Calculated properties

At the DFT-PBEsol level, HfZrO4 in Pmmn, no. 59 (under +4.5% shear between [100] and [001]) shows a strain energy Es of 1.994 meV atom⁻¹ and a τ_shear of 1.270 GPa.